Crystal & Symmetry & Theory & Remark & Energy of mixing from Zn5S3Se2 and Zn5S3Te2 in the C2 structure [meV/atom] \\
\hline
Zn$_{10}$S$_{6}$Te$_{3}$Se & P1, #1 & GGA-PBE & doubtful: it includes the strain energy of another functional's geometry & 3.492 \\